| crystal | case | theory | remark | result |
|---|---|---|---|---|
| 4H-SiC(000-1) with single-bilayer steps and hydrogen passivation everywhere but the reaction site | reaction SiCl2(g) → SiCl2* (addition to dangling bonds; the Si atom bridges the two sites) at an atom of a step's edge and a top atom bonded to it (bare Si and bare C), in-plane supercell area 2.62 nm² | r2SCAN+rVV10 | one of the step's bonds has already formed | zero-point correction to the adsorption energy before reaction 0.03 eV |
| α-cristobalite SiO₂(101) with 4.9 single Si-OH groups per nm² | reaction O-SiH2I* + H2O → O-SiH2(OH)* + HI (co-reactant's ligand exchange; following O-H* + SiH2I2 → O-SiH2I* + HI; the grafted Si is bonded to one O of the surface), in-plane supercell area 1.63 nm² | r2SCAN+rVV10 | - | zero-point correction to the adsorption energy before reaction 0.12 eV; zero-point correction to the reaction energy (from the separated reactants to the separated products) -0.03 eV |